First-principles data

[PBEsol] Cd2K4CS2 (space group P4/mmm): mean density of states in a window of roughly ±0.2 eV centred on E_F = 0.509 states/eV per atom
[PBEsol] TaS2, sheet, +0.75% biaxial strain in its plane (remark: without LO-TO splitting): ω_max(Γ) = 373 cm⁻¹
[PBE] Hf2ZrTiO8 (space group P2): shortest O–neighbor distance in the first coordination shell = 1.973 angstrom, longest center-to-vertex distance in the O coordination polyhedron = 2.176 angstrom
[SevenNet-0 (machine-learned potential)] ordered Mg0.5Zn0.5O (space group Cm), +3% uniaxial deformation along [001]: mean atomic volume = 12.4 A^3/atom
[EAM (force field)] AlCuNi (space group P3m1) (remark: doubtful: it relaxed to a cell whose proportions differ from the given one's by over 8%): mean atomic volume = 13.1 A^3/atom
[LDA] HfGeO4 (space group I41/a): theoretical lowest direct bandgap = 4.279 eV
[r²SCAN+rVV10] VWSiN (space group Pmm2) (remark: doubtful: it includes the strain energy of another functional's geometry): formation enthalpy = -0.36 eV atom⁻¹
[TPSS] ThCr2Si2-type Pd2LaAs2, under biaxial strain of +3% in the (001) plane: mean density of states in a window of roughly ±0.2 eV centred on E_F = 0.330 states/eV per atom
[PBEsol] AlGa4InP6 (space group R3): bulk elastic modulus = 81 GPa
[HSE06] SnVTe4 (space group P3m1), FM ordering: largest local magnetic moment (spin contribution) = 2.151 μB
[PBEsol] TaTiC2 (space group Pmmn), strained +3% in shear between [001] and [100]: mean density of states in a window of roughly ±0.2 eV centred on E_F = 0.300 states/eV per atom, E(ε) − E(0) = 7.948 meV per atom, shear stress τ = 8.007 GPa
[PET-MAD-S 1.6 (machine-learned potential)] W2TeO9 (space group Cmmm) (remark: without LO-TO splitting): ω_max(Γ) = 961 cm⁻¹
[PBE+D3(BJ)] ordered Zr0.5Ti0.5Se2 (space group P2/m), under biaxial strain of -0.75% in the (100) plane (remark: doubtful): mean density of states in a window of roughly ±0.2 eV centred on E_F = 0.227 states/eV per atom
[PET-OMAD-S (machine-learned potential)] WHfO4 (space group Pc) (remark: without LO-TO splitting): ω_max(Γ) = 698 cm⁻¹
[MACE-MPA-0+D3(BJ) (machine-learned potential)] Sn3CdO4 (space group P4mm): mean atomic volume = 17.7 A^3/atom
[PW91] Zr2HfO6 (space group C2), -1% uniaxial deformation along [001]: conduction-band effective mass = 0.64 m₀
[r²SCAN] Ca2Cs2Cl5Br (space group Cmmm) (remark: doubtful: it includes the strain energy of another functional's geometry): formation enthalpy = -2.58 eV atom⁻¹
[MACE-MPA-0 (machine-learned potential)] Mn2Fe3Ni5 (space group P2/m): bulk elastic modulus = 153 GPa
[PBE+D3(BJ)] AsF5 (space group I4/m): D_calc = 3.284 g/cm^3, average nearest-neighbor distance = 1.753 angstrom, cell length a = 6.675 angstrom, c = 3.857 angstrom, mean As-site bond distance (CN = 6) = 1.788 angstrom
[SCAN] PtSe (space group F-43m) (remark: doubtful: it includes the strain energy of another functional's geometry): formation enthalpy = 0.01 eV atom⁻¹
[PBEsol] HfZrTi2O8 (space group Cm) (remark: doubtful: this method may have relaxed the cell to another structure than the given one): mean atomic volume = 12.7 A^3/atom
[PBE] ordered Hf0.5Zr0.5O2 (space group P-4m2), under biaxial strain of -2.25% in the (001) plane: cell length a = 3.524 angstrom, c = 5.313 angstrom, D_calc = 8.396 g/cm^3, average nearest-neighbor distance = 2.049 angstrom, shortest O–neighbor distance in the first coordination shell = 2.043 angstrom, longest center-to-vertex distance in the O coordination polyhedron = 2.054 angstrom
[PBE] NbZrN2 (space group P4/mmm), under biaxial strain of +1.2% in the (001) plane: mean density of states in a window of roughly ±0.2 eV centred on E_F = 0.470 states/eV per atom, mean biaxial stress (tension positive) = 6.812 GPa
[PBE] ZnSrOTe (space group Cmcm): orientationally averaged effective hole mass (harmonic average) = 0.347 m₀
[TPSS] GeScInSe4 (space group I-4m2): mean density of states in a window of roughly ±0.2 eV centred on E_F = 0.189 states/eV per atom
[LDA] NbTa2TiC4 (space group Cmmm), under biaxial strain of -1.6% in the (001) plane: mean atomic volume = 10.3 A^3/atom
[PBE] Co2Mg9Ca (space group P6/mmm), -0.8% uniaxial deformation along [1-100]: mean density of states in a window of roughly ±0.4 eV centred on E_F = 0.750 states/eV per atom, E(ε) − E(0) = -0.015 meV per atom, uniaxial stress (tension positive) = -0.282 GPa
[rev-vdW-DF2] Sn4SSeTe6 (space group Pm): formation enthalpy = -0.11 eV atom⁻¹
[LDA] InSc5Y2N8 (space group C222): mean atomic volume = 11.9 A^3/atom
[PBE+D3] BiSbTe2 (space group P3m1), under biaxial strain of -1.2% in the (0001) plane: mean atomic volume = 33.3 A^3/atom
[PBEsol] Hf2ZrTi2S10, sheet, -1% uniaxial strain in its plane, at right angles to a shortest lattice vector: CBM depth below vacuum = 5.57 eV
[revPBE] ordered In0.2Ga0.8As (space group R3m), under 8 GPa pressure: theoretical lowest direct bandgap = 0.661 eV [measured: In0.2Ga0.8As (alloy, F-43m): band gap = 1.13 eV (film, 300 K, direct; epitaxial single crystal on (100) GaAs, n = 1e17-1e18 cm-3, electroreflectance)]